Calculated properties

compound, case, theory, remark, result
"substrate-free HfO2 film 6 cation layers thick, cut parallel to the (110) plane of the tetragonal P42/nmc crystal", "indexed with a = 3.6 Å, b = 3.6 Å, c = 5.2 Å, coverage of 1 HCl per 26 Å² on each surface", r2SCAN+rVV10, "not checked against measurements; the film left that phase as it relaxed, and what it became depends on the search", "spacing between cation layers 1 and 2 (counted from the surface, mean of both faces) 2.602 Å; spacing between cation layers 2 and 3 (counted from the surface, mean of both faces) 2.623 Å; spacing between cation layers 3 and 4 (counted from the surface, mean of both faces) 2.619 Å"
"substrate-free ZrO2 film 8 cation layers thick, cut parallel to the (110) plane of the tetragonal P42/nmc crystal", "indexed with a = 3.6 Å, b = 3.6 Å, c = 5.2 Å, no adsorbates", r2SCAN+rVV10, not checked against measurements; it may have no barrier to the lower form; only metastable, "spacing between cation layers 1 and 2 (counted from the surface, mean of both faces) 2.615 Å; spacing between cation layers 2 and 3 (counted from the surface, mean of both faces) 2.577 Å; spacing between cation layers 3 and 4 (counted from the surface, mean of both faces) 2.558 Å; spacing between cation layers 4 and 5 (counted from the surface, mean of both faces) 2.553 Å"
a free-standing (100) film of 6 cation layers cut from brookite (Pbca) TiO2, "indexed on a 9.2 × 5.4 × 5.1 Å cell, with 1 × (O replaced by NH) on each face per 28 Å² cell", r2SCAN+rVV10, not checked against measurements, "spacing between cation layers 1 and 2 (counted from the surface, mean of both faces) 2.286 Å; spacing between cation layers 2 and 3 (counted from the surface, mean of both faces) 2.219 Å; spacing between cation layers 3 and 4 (counted from the surface, mean of both faces) 2.342 Å"
polar o-phase (Pca21) Hf0.5Zr0.5O2 (110) film with 5 layers of metal ions and vacuum on both sides, "c-axis polarization, alternating hafnium and zirconium planes, uncovered surfaces", r2SCAN+rVV10, not checked against measurements, spacing between cation layers 1 and 2 (counted from the face with the higher vacuum level) 1.892 Å; spacing between cation layers 2 and 3 (counted from the face with the higher vacuum level) 1.588 Å; spacing between cation layers 3 and 4 (counted from the face with the higher vacuum level) 2.181 Å; spacing between cation layers 4 and 5 (counted from the face with the higher vacuum level) 1.323 Å
(100)-oriented freestanding β-Ga2O3 (C2/m) film 6 cation layers thick, "orientation referred to a 12.2 Å × 3.0 Å × 5.8 Å cell, 2×1 periodic cell, after adsorption of 2 HCl per 35 Å² on each face", r2SCAN+rVV10, not checked against measurements, "spacing between cation layers 1 and 2 (counted from the surface, mean of both faces) 2.981 Å; spacing between cation layers 2 and 3 (counted from the surface, mean of both faces) 2.989 Å; spacing between cation layers 3 and 4 (counted from the surface, mean of both faces) 2.967 Å"
free-standing (100) film of 8 cation layers cut from body-centred tetragonal (P42/mnm) AlN, "indexed with a = 5.3 Å, b = 5.3 Å, c = 3.1 Å, no adsorbates", r2SCAN+rVV10, not checked against measurements, "spacing between cation layers 1 and 2 (counted from the surface, mean of both faces) 2.498 Å; spacing between cation layers 2 and 3 (counted from the surface, mean of both faces) 2.609 Å; spacing between cation layers 3 and 4 (counted from the surface, mean of both faces) 2.630 Å; spacing between cation layers 4 and 5 (counted from the surface, mean of both faces) 2.634 Å"
"freestanding (110)-oriented film of rocksalt MgO (Fm-3m, 10 cation layers thick)", "2×2 cell, with 1 × (O replaced by 2 F) on each face per 50 Å² cell", r2SCAN+rVV10, not checked against measurements, "spacing between cation layers 1 and 2 (counted from the surface, mean of both faces) 1.382 Å; spacing between cation layers 2 and 3 (counted from the surface, mean of both faces) 1.529 Å; spacing between cation layers 3 and 4 (counted from the surface, mean of both faces) 1.465 Å; spacing between cation layers 4 and 5 (counted from the surface, mean of both faces) 1.488 Å; spacing between cation layers 5 and 6 (counted from the surface, mean of both faces) 1.477 Å"